Calculated properties

crystal; case; functional; remark; ²H C_Q magnitude (mean of 16 sites) [MHz]; unsigned quadrupolar coupling C_Q of the ²H nucleus, lowest value among 16 sites [MHz]; largest absolute ²H quadrupole coupling constant C_Q among 16 sites [MHz]; ²H C_Q magnitude std. dev. (1σ, 16 sites) [MHz]
amorphous In-Ga-Zn oxide (In:Ga:Zn = 1:3:2); H on metal at an O vacancy holding two H (charge 0); r2SCAN meta-GGA; "such values missed their lab check, which had only other elements; a learned potential made the glass; some sites aren't minima in HSE06; some sites include a lasting rearrangement of the glass"; 0.072; 0.038; 0.098; 0.018